SnPtS₂Se₂, isolated sheet by HSE06@PBE -> computed bandgap 1.48 eV
SrCaTi2O6 (I-42m), (100) surface, 10.8 Å film by GGA-PBEsol -> computed bandgap 2.64 eV
LiSrSb(0 1 0) slab (#62), slab thickness = 4.7 Å by PBE0@PBE -> IP 3.92 eV
FeB-type TiSi(0 1 0) slab, slab thickness = 3.6 Å by GGA-PBEsol -> surface energy γ 2.22 J/m^2
HfNi2Si2 (I4/mmm), (100) surface, 3.7 Å film by GGA-PBE -> density of electronic states g(E) within roughly 0.2 eV on either side of the Fermi level 0.579 states/eV per atom
Sb₂POCl(1 0 0) slab (#129), slab thickness = 7.8 Å by GGA-PBEsol -> average nearest-neighbour interatomic distance 2.394 Å, z_max − z_min of the slab's atomic positions 6.918 Å, shortest nearest-neighbor distance 1.996 Å
Rb₄F₂BrCl (#83) by revPBE+D3(BJ) (remark: doubtful: it includes the strain energy of another functional's geometry) -> energy of mixing ΔE_mix (reference states: Rb₂FBr and Rb₂FCl, both in space group P4/mbm) 1.831 meV atom⁻¹
B20 CoGe (P213), (001) surface, 7.0 Å film by GGA-PBEsol (remark: doubtful: it includes the strain energy of another functional's geometry) -> surface energy γ 1.61 J/m^2
ZrPtS₂Te₂ (#6), isolated sheet, 1L by DFT-LDA (remark: doubtful: it includes the strain energy of another functional's geometry) -> ΔHf -0.72 eV atom⁻¹
In₂AlP₂As(11-20) slab (#156), slab thickness = 8.3 Å by GGA-PBEsol (remark: doubtful: it includes the strain energy of another functional's geometry) -> surface energy γ 0.70 J/m^2
PdNi(10-10) slab (#166), slab thickness = 6.1 Å by GGA-PBEsol -> E_vac − EF 5.04 eV
MoCrS₄ (#187) by r2SCAN+rVV10 -> computed widest gap in the density of states around EF 0.215 eV, computed ε(lowest unoccupied) − ε(highest occupied) 0.215 eV